First-principles data

Compound, Space group, Case, Theory, Remark, Surface energy [J/m2], lab value
Mg2PCl, P3m1, "(11-20) surface, 5.9 Å film", TPSS, doubtful: it includes the strain energy of another functional's geometry, 0.66, -
L10 NiCu (101) surface, -, 10.0 Å film, MEAM (force field), -, 1.33, -
Co2HfSi2 (100) surface, I4/mmm, 5.5 Å film, GGA-PBE, doubtful: it includes the strain energy of another functional's geometry, 2.52, -
NbAlMo (11-20) surface, P3m1, 4.5 Å film, r2SCAN+SOC, doubtful: it includes the strain energy of another functional's geometry, 2.31, -
BaCdAsF (100) surface, P4/nmm, 6.6 Å film, rSCAN, doubtful: it includes the strain energy of another functional's geometry, 0.70, -
lithium bismuthide (0001) surface, P63/mmc, 8.5 Å film, PET-MAD-S 1.6 (machine-learned potential), -, 0.39, -
SrPdCdGa2 (100) surface, P4/nmm, 6.6 Å film, PET-OMat-S (machine-learned potential), -, 0.72, -
low cristobalite (silicon dioxide), -, "(001) slab, 5.3 Å film", GGA-PBE, -, 1.89, "SiO2 (amorphous): mean surface energy 0.259 J/m² (296 K, surface enthalpy, dried precipitated silica gel, heat of solution calorimetry)"
Fe3Co3NiPd2 (10-10) surface, P31m, 7.7 Å film, EAM (force field), -, 1.91, -
TaSiC2 (11-20) surface, P3m1, 4.8 Å film, LDA, doubtful: it includes the strain energy of another functional's geometry, 2.35, -
SnSi2CGe2 (010) surface, Imm2, 7.7 Å film, GGA-PBEsol, -, 1.04, -
copper indium oxide (11-20) surface, R3m, 5.2 Å film, GGA-PBE, -, 0.67, -
MgSnCTe, R3m, "(11-20) surface, 3.9 Å film", GGA-PBE, -, 0.30, -
InGaN2, P3m1, "(11-20) surface, 10.1 Å film", r2SCAN+rVV10, doubtful: it includes the strain energy of another functional's geometry, 1.62, -
t-hafnia (100) surface, -, 7.1 Å film, GGA-PBE, doubtful: it includes the strain energy of another functional's geometry, 0.97, -
SrGaAl2As (11-20) surface, P3m1, 6.4 Å film, GGA-PBEsol, -, 0.72, -
In3Al2As4Sb (11-20) surface, R3m, 8.6 Å film, PET-OMat-S (machine-learned potential), -, 0.42, -
Re3Ni, P63/mmc, "(0001) surface, 8.7 Å film", PW91, doubtful: it includes the strain energy of another functional's geometry, 2.77, -
Ti2CrN3 (110) surface, I4/mmm, 8.4 Å film, LDA, doubtful: it includes the strain energy of another functional's geometry, 1.79, -
BiSb3SeTe5, Cm, "(010) surface, 8.5 Å film", GGA-PBEsol, -, 0.38, -
NaAgO, F-43m, "(110) surface, 9.9 Å film", GGA-PBE, doubtful: it includes the strain energy of another functional's geometry, 0.15, -
rock-salt lanthanum antimonide (110) surface, -, 11.4 Å film, GGA-PBEsol, -, 1.06, -
PdNiSi2 (010) surface, Pmc21, 17.5 Å film, GGA-PBE, doubtful: it includes the strain energy of another functional's geometry, 1.67, -
delta′-NbN, P63/mmc, "(10-10) surface, 10.3 Å film", GGA-PBE, -, 2.22, -
rock-salt lithium chloride (110) surface, Fm-3m, 9.0 Å film, r²SCAN, -, 0.41, -
MgZn2Te3 (100) surface, Imm2, 4.4 Å film, PET-OMAD-S (machine-learned potential), -, 0.28, -
AuAg (11-20) surface, R-3m, 8.8 Å film, PBE+rVV10L, doubtful: it includes the strain energy of another functional's geometry, 1.21, -
marcasite-type ruthenium diarsenide (010) surface, Pnnm, 15.4 Å film, PET-OMat-S (machine-learned potential), -, 1.21, -
In3PAs2, P3m1, "(11-20) surface, 6.4 Å film", GGA-PBE, doubtful: it includes the strain energy of another functional's geometry, 0.50, -
Si2CGe (010) surface, Cm, 8.5 Å film, GGA-PBEsol, -, 1.13, -
Ga4AlPAs4 (010) surface, Cm, 6.0 Å film, GGA-PBEsol, -, 0.79, -
InGaAlSb3 (100) surface, Imm2, 4.4 Å film, PBE+D3, doubtful: it includes the strain energy of another functional's geometry, 0.51, -